First-principles data

Sc-La compound ScLa₂ [#139] by LDA (remark: doubtful) => mean carrier speed at the Fermi energy 2.410 10⁵ m/s
Y₂TeSe [#160], -1.5% uniaxial strain along [11-20] by r2SCAN+SOC (remark: doubtful) => mean carrier speed at the Fermi energy 2.939 10⁵ m/s
CaMgAg [I4mm] by TM => mean carrier speed at the Fermi energy 5.521 10⁵ m/s
Cr-Mo-Fe compound Cr₂MoFe [#225], on the lattice of V2MoFe by r2SCAN-L (remark: doubtful) => mean carrier speed at the Fermi energy 2.349 10⁵ m/s